Calculated properties

Task: estimate the BEEF-vdW result for Ni3Li [#139].
Answer: electronic density of states near the Fermi level (within about 0.2 eV) 0.876 states/eV per atom, degree of spin polarisation around EF -59.65 % and maximum spin magnetic moment on a single atom 0.519 μB

Task: estimate the r2SCAN result for ordered Sc4BNSe1.5S0.5 [#12].
Answer: formation enthalpy -1.59 eV atom⁻¹

Task: estimate the r2SCAN result for Sn2HfGe3Se12 [P1].
Answer: formation enthalpy -0.45 eV atom⁻¹

Q: What does r2SCAN give for Au3Ag4Co2In3 [P3m1]?
A: The volume is 17.8 Å^3/atom.

Q: What does r2SCAN give for CrCo2Sn [#225]?
A: The volume is 13.2 Å^3/atom.

Task: estimate the HISS result for AuIn2 [#225] (+1.5% uniaxial strain parallel to [111]).
Answer: electronic density of states near the Fermi level (within about 0.2 eV) 0.294 states/eV per atom and Fermi velocity averaged over the Fermi surface 14.16 10⁵ m/s

Task: estimate the PBEsol result for ordered In0.5Al0.5As [#156].
Answer: calculated electronic band gap 0.53 eV

Task: estimate the r2SCAN result for Ca3ZnO4 [#38].
Answer: onset energy of strong light absorption (abs. coeff. 10/μm) 3.918 eV, reflectance R at λ = 589 nm 9.538 %, refractive index at 589 nm 1.894, k at 589 nm 0.000, refractive index at 193 nm 2.177 and k at 193 nm 0.761